DFT results

Formula	Symmetry	Case	Functional	Work function [eV]
Ti4CrGa3	I4/mmm	(100) surface, 4.3 Å film	HSE06	4.28
Pd4Al (001)	P2_13	9.9 Å thick	r²SCAN	4.60
Sc4NiCu2Ga (11-20)	R-3m	11.4 Å thick	LDA	3.80
ReGaSi (110)	P4/nmm	4.5 Å thick	vdW-DF-C09	4.45
Sc6Se5 (010)	C2/m	11.3 Å thick	r²SCAN	3.36
Sr3Zn2Sn4	-	(110)-oriented film, thickness t ≈ 9 Å (ordered-cell indices), Pb substitution at the outermost Sn sites	LDA	2.93
TiV6Mn2	C2/m	(100) surface, 17.6 Å film	LDA	4.23
Pd8CuIn2 (100)	C2/m	13.3 Å thick	PBEsol	4.46
ScTi3In3 (0001)	P6_3/m	11.7 Å thick	r2SCAN+D3(BJ)-ATM	4.11
MgY2 (001)	Cmcm	8.1 Å thick	r2SCAN+D3(BJ)-ATM	3.48
Sc4GaC2Sb (11-20)	P-6m2	6.6 Å thick	PBEsol	2.99
ScPdAuZn (110)	F-43m	9.0 Å thick	r²SCAN	4.12
PtPdSi4 (11-20)	R-3m	8.2 Å thick	PBEsol	4.71
InVSe2 (11-20)	P-6m2	8.2 Å thick	LDA	4.79
Ni3Cu2Ga (100)	Cmmm	5.5 Å thick	PBEsol	4.96
hexagonal PdTe (10-10)	-	10.8 Å thick	r²SCAN	4.90
BaCa (101)	P4/nmm	8.3 Å thick	PBEsol	2.60
MgZrSb	-	(001)-oriented film, thickness t ≈ 7 Å (ordered-cell indices), Lu substitution at the outermost Mg sites	PBEsol	2.99
Nb3MoRu (010)	Cmcm	16.1 Å thick	PBEsol	4.09
V5Mo7 (100)	C2/m	6.5 Å thick	r2SCAN+SOC	4.74
La3PSe2	C2/m	(010) surface, 19.1 Å film	r²SCAN	2.43
Ca2Au2Cu (100)	Immm	4.2 Å thick	r²SCAN	3.30
BaAg3Sb2 (110)	C2/m	13.2 Å thick	r²SCAN	3.45
BaGa2Ge2 (100)	I4/mmm	8.9 Å thick	WC	3.80
Hf2NiC (110)	Cmcm	13.1 Å thick	HISS	3.34
V3W3Mo	P-1	(010) surface, 12.6 Å film	r2SCAN+SOC	4.08
Sr3Mg2Au3Sn (010)	Amm2	13.5 Å thick	vdW-DF2	2.10
Ti2WCu (110)	P4/mmm	8.9 Å thick	vdW-DF2	4.17
TiPtPdAu	I-4m2	(100) surface, 7.9 Å film	PBEsol	4.76
RhPd2Cu5 (100)	I4/mmm	7.6 Å thick	PBEsol	4.99
Zr2TaS6	-	two-dimensional crystal	r2SCAN+SOC	5.26
ScTiCo2 (110)	P4/mmm	8.4 Å thick	LDA	4.27